Computed values

At the RPBE//rev-vdW-DF2 level, Mo(acac)3* ⟶ Mo(CH₃C(O)CC(CH₃)O)(acac)2* + H* over Mo(110) at a precoverage of 14.3 Al nm⁻² (1.75 nm² cell, acac: acetylacetonate) shows an energy of the transition state relative to the gas-phase reactant of 1.72 eV.